LaPt4Al2 (space group I4/mmm) by r²SCAN -> D(E) averaged from about 0.2 eV below to about 0.2 eV above EF 0.372 states/eV per atom
Ca4V3O10 (space group I4/mmm) by GGA-PBEsol -> D(E) averaged from about 0.4 eV below to about 0.4 eV above EF 0.312 states/eV per atom, DOS spin polarization near EF 17.83 %, largest on-site spin moment 0.348 Bohr magnetons
HgGaCl4 (space group P-1), +2.4% uniaxial strain along [100], other dimensions held by rev-vdW-DF2 -> E(ε) − E(0) 0.375 meV/atom, tension-positive uniaxial stress 0.461 GPa
Ag8Ga (space group I4/mmm), on the lattice of Ag8Pb by HSE -> calculated energy gap 0.0 eV
GeI3 (space group R-3), +3% biaxial strain in the (10-10) plane, other dimensions held by HSE06+D3 -> average nearest-neighbor distance ⟨dNN⟩ 2.503 Å, distance from iodine to the closest atom in its first coordination shell 2.512 Å, first-shell I bond distance (max.) 2.515 Å
GeSi6C3 (space group R3m), at 1.5 GPa by r2SCAN+rVV10 (remark: doubtful: the cell's symmetry or starting geometry may have kept it from a lower structure) -> volume per atom 14 Å^3/atom
Sb4TeSe3Cl4 (space group P3m1), -2.4% biaxial strain in the (0001) plane, other dimensions held by TASK -> hole conductivity effective mass (directional harmonic mean) 1.187 m_0
Co4PtFe4 (space group I4/mmm) by GGA-PBEsol -> volume per atom 11 Å^3/atom